Calculated properties

CoO(Me-amd)* → CoO* + Me-amd* over Co(0001), Me-amd: N,N'-dimethylacetamidinate
functional: harmonic transition-state theory on rev-vdW-DF2
remark: this method missed its lab check on barriers; the saddle has no imaginary mode on a rigid slab
log10 of the forward rate constant in s⁻¹ (200 °C): 4.6
log10 of the forward rate constant in s⁻¹ (300 °C): 5.9
log10 of the forward rate constant in s⁻¹ (400 °C): 6.9
log10 of the backward rate constant in s⁻¹ (300 °C, per site at unit coverages): 9.2

pristine Cu(111), C atom (bonded to O and Ru, and to Cu of the surface; one of 2 alike) of intact adsorbed RuCpEt(CO)2, coverage 1.14 × 10¹⁴ cm⁻²
functional: PBEsol ΔSCF on r2SCAN+rVV10 geometries
remark: its lab check passed, but had no case like this
core-level C 1s binding energy (from the Fermi level, calibrated to one measured line): 286.06 eV

zinc blende Al$_{0.67}$Sc$_{0.33}$N co-doped with 4.17% Zn and 4.17% Hf on the cation sites, unstressed, disorder represented by a single Al$_{28}$Sc$_{16}$Hf$_{2}$Zn$_{2}$N$_{48}$ quasirandom cell
functional: r2SCAN+rVV10
effective coordination number of Hf: 4.0
mean bond length of Hf: 2.041 Å
effective coordination number of N: 3.8
mean bond length of N: 1.961 Å

wurtzite aluminum nitride, B$_{Al}$–B$_{Al}$, q = +1, S = 1/2, approximately C1 symmetry
functional: r2SCAN on HSE06 geometries
net spin on all the Al atoms: 0.01 electrons
net spin on all the B atoms: -0.01 electrons
net spin on all the N atoms: 1.00 electrons

reaction Al(dmap)I2* → AlI2* + dmap* on Al/Cu-terminated η2-CuAl(001) (axes b < c < a), dmap: 1-dimethylamino-2-propoxide
functional: rev-vdW-DF2
remark: this method missed its lab check
activation barrier from the adsorbed reactant: 0.83 eV
energy of the transition state relative to the gas-phase reactant: -1.58 eV

alpha-alumina [R$\bar{3}$c], point defect N$_{O}$, spin state with total moment 1 μB for defect charge +2 and 0 μB for defect charge +1
functional: HSE06 + one-dimensional multiphonon theory
remark: the spin is unsure; such values missed their lab check badly, and real capture can be far faster
direct multiphonon capture cross-section at 300 K (hole capture at charge +1): 9.8e-19 cm²
direct multiphonon capture cross-section at 150 K (hole capture at charge +1): 1.2e-19 cm²
direct multiphonon capture cross-section at 450 K (hole capture at charge +1): 2.6e-18 cm²
direct multiphonon capture coefficient at 300 K (hole capture at charge +1): 7.8e-12 cm³/s
activation energy of the capture cross-section near 300 K (hole capture at charge +1): 0.07 eV

diamond cubic silicon, Pt$_{Si}$–Zn$_{Si}$, charge -1, spin 1/2, about Cs symmetry, nucleus: Si with 1 Pt at 2.32 Å and 3 Si at 2.35 to 2.39 Å, 2.32 Å from the atom with the most spin, mean of 2 alike
functional: DD-PBE0 on HSE06 geometries
remark: sensitive to the k-mesh
net spin on the atom (in its Voronoi cell): 0.057 electrons

unpassivated clean GaN(10$\bar{1}$0) surface, reaction Ga(CH3)3(g) → Ga(CH3)2* + CH3* (dissociative adsorption; Ga(CH3)2 goes to the N atom and CH3 to the Ga atom) at two top atoms that face each other across a trough (bare Ga and bare N), cell cross-section 1.32 nm² parallel to the surface
functional: r2SCAN+rVV10
length of the new Ga-N bond in the product: 1.95 Å
length of the new C-Ga bond in the product: 1.99 Å

zinc-blende GaAs [F-43m], Zn on Ga's site next to a vacancy of As, charge +1, spin 1/2, about Cs symmetry, nucleus: As with 4 Ga at 2.45 to 2.46 Å, 6.19 Å from the atom with the most spin
functional: PBEsol on HSE06 geometries
remark: this charge is never the stable one; the isotropic part lacks core polarization; in a test radical the isotropic part was over 25% off the all-electron value
isotropic ⁷⁵As hyperfine coupling a: 27.1 MHz
axial ⁷⁵As hyperfine coupling b (A∥ = a + 2b): 4.31 MHz

α-quartz GeO2 [P3121], Al on Ge's site, charge 0, spin 1/2, about C1 symmetry, nucleus: Ge with 4 O at 1.73 to 1.75 Å, 3.71 Å from the atom with the most spin
functional: DD-PBE0 on HSE06 geometries
remark: HSE06, which gave the structure, may spread the hole too far; the isotropic part lacks core polarization
isotropic ⁷³Ge hyperfine coupling a: 0.69 MHz
axial ⁷³Ge hyperfine coupling b (A∥ = a + 2b): -0.05 MHz

perovskite BaTiO$_{3}$ with 2 N substituting for O and 1 O vacancy per 8 formula units, lowest-energy config. found, stress = 0, SG P1, pseudocubic a ≤ b ≤ c, single domain, 0 K, const. strain
functional: GGA-PBEsol
remark: the same calculation in r2SCAN+rVV10 missed its lab check; functionals disagree over twofold along one direction; the cell is polar, so this may be a frozen ferroelectric's response
mean static permittivity: 118
static permittivity along a: 270
static permittivity along b: 45.8
static permittivity along c: 37.0

breaking of the W–O bond in the WO$_{3}$ model compound WO$_{2}$(OH)-OWO$_{2}$OH by ethanoic acid under aqueous conditions, 3 added explicit waters, c(etchant) = 1 mol/L, via initial addition of the new group to the metal
functional: LC-ωPBE-D3(BJ)/SMD//B3LYP-D4
remark: this method missed its lab check; includes the metal's uptake of water; the metal may hold too few waters; forms with a further bridge, which can be much lower, were left out
Gibbs energy of the first transition state relative to the separated reactants (W-O forms, 25 °C): -28.8 kJ/mol
Gibbs energy of the first intermediate relative to the separated reactants (with the bond whole and a new group other than water on the metal, 25 °C): -46.1 kJ/mol
Gibbs energy of the second transition state relative to the separated reactants (H transfer, 25 °C): -29.9 kJ/mol
Gibbs energy of the second intermediate relative to the separated reactants (with the bond whole and a new group other than water on the metal, 25 °C): -29.8 kJ/mol
Gibbs energy of the third transition state relative to the separated reactants (W-O breaks, 25 °C): -1.1 kJ/mol

one Ca atom on free-standing monolayer h-BN with a six-atom hole (one ring), adsorption site, 66-atom periodic sheet
functional: HSE06+rVV10 on r2SCAN+rVV10 geometries
highest filled level relative to the vacuum (on the atom's side): -5.57 eV
lowest empty level relative to the vacuum (on the atom's side): -2.75 eV

aqueous conversion of [Cu(C2H4NO2)(H2O)] (distorted T-shaped, singlet, ligand bound by 1 O on N and 1 carbonyl O, protonated at amide N) to [Cu(C2H4NO2)(H2O)] (linear, singlet, ligand bound by 1 amide N, protonated at O on N), ligand, in any protonation state: acetohydroxamate
functional: ωB97M-V/SMD//B3LYP-D4 with no outer waters
remark: not checked against measurements
standard Gibbs energy change at 25 °C: -3.4 kJ/mol

amorphous SiO$_{2}$ with a surface OH density of 4.1 nm⁻², band of the rock of CH3 bonded to N (mixed with the antisymmetric N-C stretch of CH3 bonded to N; the 4th highest in wavenumber of 4 such; 4 modes per cell) at the reacting site after the step O-H* + SiMe2(NMe2)2 → O-SiMe(NMe2)2* + CH4, cell covering 1.5 square nanometres
functional: rev-vdW-DF2
remark: not checked against measurements; one small patch, and a learned potential made the glass; the product may have lower forms
infrared intensity (per cell, field normal to the surface): 5.0 km/mol

the third transition state in the aqueous cleavage of the Si-Si bond of SiF3-SiH2OH (a cluster model of silicon) by HF2⁻, 3 further explicit waters, etchant at 1 mol/L, associative path; at this point: Si-Si breaks
functional: ωB97M-V/SMD//B3LYP-D4
Si-Si Wiberg bond order (bond to the leaving group): 0.06
intrinsic atomic orbital charge on the central Si: 2.08 e
intrinsic atomic orbital charge on the leaving Si: 0.10 e

Ru$_{2}$Al$_{3}$ [I4/mmm], Au diffusing by the vacancy mechanism, Au substituting for Al together with an Al vacancy as the initial state, whose lowest-energy solute-vacancy complex places Au on an Ru site
functional: r²SCAN
Bader charge of Au (at the transition state): -1.72 e
magnetic moment of Au (at the transition state): 0 μB
relaxation volume (at the transition state): -1.7 Å³
shortest Au-Al distance (at the transition state): 2.48 Å
shortest Au-Ru distance (at the transition state): 2.69 Å

low-density a-InGaZnO$_{4}$ (ρ = 4.75 g/cm³), O atom (of those within 4 Å) whose 1s level changes most at an O vacancy holding one H (charge -1; with two electrons trapped on metals)
functional: r²SCAN
remark: such values missed their lab check; a learned potential made the glass; most sites may ionize in a larger cell; some sites aren't minima in HSE06; some sites include a lasting rearrangement of the glass; most sites are probably less stable than at charge +1
size of the quadrupole coupling C_Q of ¹⁷O (mean over 26 sites): 4.17 MHz
size of the quadrupole coupling C_Q of ¹⁷O (lowest of 26 sites): 1.54 MHz
size of the quadrupole coupling C_Q of ¹⁷O (highest of 26 sites): 6.56 MHz
scatter (1σ) of the size of the quadrupole coupling C_Q of ¹⁷O (over 26 sites): 1.37 MHz
size of the quadrupole coupling C_Q of ¹⁷O (mean over the 3 sites where it's bonded to 2 In and 1 Ga): 4.89 MHz

4H-silicon carbide [P6$_{3}$mc], point defect Li$_{C}$, 4H, Li_C(k), q = +1, Li atom relaxed off-site, akin to an Li_i–vacancy complex
functional: HSE
remark: from a small supercell, whose images affect the defect strongly
distance from Li to Si (the 3rd to 4th nearest Si among the neighbors of Li and of its starting site): 2.30 Å
stretching force constant between Li and Si (the 3rd to 4th nearest Si among the neighbors of Li and of its starting site): 4.2 eV/Å²
distance from Li to Si (the 5th nearest Si among the neighbors of Li and of its starting site): 2.33 Å
stretching force constant between Li and Si (the 5th nearest Si among the neighbors of Li and of its starting site): 3.6 eV/Å²
distance from Li to Si (the 6th nearest Si among the neighbors of Li and of its starting site): 2.35 Å
stretching force constant between Li and Si (the 6th nearest Si among the neighbors of Li and of its starting site): 3.9 eV/Å²

amorphous InGaZnO_x (In/Ga/Zn molar ratio 5/1/6), O atom (bonded to 3 In and 1 Zn at 1.98 to 2.28 Å), quenched structure 7, no defects
functional: LAK on r2SCAN geometries
remark: such values missed their lab check; a learned potential made the glass
quadrupole coupling C_Q of ¹⁷O: -1.37 MHz

baddeleyite-type hafnium oxide, Ca$_{Hf}$–Nb$_{Hf}$, charge 0, spin 1/2, about C1 symmetry, nucleus: O with 2 Hf at 2.09 to 2.21 Å and 1 Ca at 2.27 Å, with the most spin
functional: r2SCAN on HSE06 geometries
remark: this charge is never the stable one; in a test radical the isotropic part was over 25% off the all-electron value
isotropic ¹⁷O hyperfine coupling a: -85.0 MHz
axial ¹⁷O hyperfine coupling b (A∥ = a + 2b): -110 MHz

(2×2)-O/Ru(0001) (0.25 ML, hcp hollow), Br atom (bonded to 3 Ru of the surface) of reacted TiBr4 (split into Br3Ti (on O and Ru) and Br (on Ru)), coverage 0.99 × 10¹⁴ cm⁻²
functional: PBEsol ΔSCF on r2SCAN+rVV10 geometries
remark: its lab check passed, but had no case like this; other products may be lower
core-level Br 3d5/2 binding energy (from the Fermi level, calibrated to one measured line): 69.27 eV

the gas-phase dissociative electron attachment e⁻ + AsMe2(SiMe3) → AsMe(SiMe3)⁻ + CH3
functional: ωB97M-V//ωB97X-D3(BJ)
remark: not checked against measurements
thermochemical threshold energy at 0 K: 1.40 eV

gas-phase dissociative ionization e⁻ + TeMe(NEt2) → Te(NEt2) + CH3⁺ + 2 e⁻
functional: CCSD(T)//ωB97X-D3(BJ)
remark: not checked against measurements
thermochemical threshold energy at 0 K: 11.85 eV

NbAl3 [I4/mmm], Mn on Al's site, the lowest of the inequivalent sites, rich limits set by the pure elements or spontaneous vacancies, ignoring other compounds
functional: r²SCAN
remark: not checked against measurements
solution energy (Nb-rich, Mn from bulk Mn): 0.09 eV
solution energy (Al-rich, Mn from bulk Mn): 0.73 eV

rock salt AlN with Ca on 12.5% of the cation sites and Sn on 12.5% of the cation sites, stress-free, one quasi-random Al36Ca6Sn6N48 cell
functional: r2SCAN+rVV10
effective coordination number of N: 5.4
mean bond length of N: 2.081 Å

amorphous In-Zn mixed oxide with a molar In-to-Zn ratio of 5:1, O atom (bonded to 4 In at 2.14 to 2.43 Å), quenched structure 7, no defects
functional: r2SCAN with semicore states
remark: such values missed their lab check; a learned potential made the glass
quadrupole coupling C_Q of ¹⁷O: -2.68 MHz

gas-phase protolysis MoH2(EtCp)2 + CH3OH → MoH2(CH3O)(EtCp) + EtCpH, EtCpH: 1-ethylcyclopentadiene
functional: PBE0-D3(BJ)//ωB97X-D3(BJ)
remark: the same calculation in ωB97M-V missed its lab check on transition metals' reaction enthalpies
reaction enthalpy at 298 K: 149.3 kJ/mol

[Co(C$_{2}$HO$_{4}$)(H$_{2}$O)$_{5}$]²⁺ = [Co(C$_{2}$O$_{4}$)(H$_{2}$O)$_{4}$]⁺ + H$_{2}$O + H⁺ (aqueous), ligand, in any protonation state: oxalate
functional: PBE0-D3(BJ)/SMD//B3LYP-D4 with 12 explicit outer waters
remark: the same calculation in ωB97M-V/SMD missed its lab check; the method's mean absolute error on like measurements is 2.2 log units; a structure keeps a stray imaginary mode
pKa at 25 °C: -6.4

B1 magnesium oxide, point defect Ti$_{Mg}$, charge 0, S = 1, approximately C2h symmetry
functional: HSE
net spin on all the Mg atoms: 0.06 electrons
net spin on all the O atoms: 0.26 electrons
net spin on all the Ti atoms: 1.68 electrons

cleavage of the Si–N bond of the silicon nitride cluster model Si(NH$_{2}$)$_{2}$(OH)-NHSiH$_{3}$ by HF in aqueous solution, no extra explicit H2O, [etchant] = 1 M, alternative associative pathway, not the lowest found
functional: LC-ωPBE-D3(BJ)/SMD//B3LYP-D4
remark: this method missed its lab check; ωB97M-V's Si-N barriers are far below those from measured etch rates
Gibbs energy barrier at 25 °C (largest rise from the reactants or any minimum reached first): 117.8 kJ/mol

non-crystalline GeS$_{2}$, reaction Ge-S + H2S → Ge-SH + H-S of one molecule with one Ge-S bond, at a typical Ge–S–Ge linkage of 82°, breaking bond 2.26 Å, target Ge bonded to 4 S, leaving S to 2 Ge
functional: r2SCAN on r2SCAN+rVV10 geometries
remark: the same calculation in r2SCAN+rVV10 missed its lab check on reaction energies; a learned potential made the glass
reaction energy (from the free gas and the empty glass, negative if favourable): 0.50 eV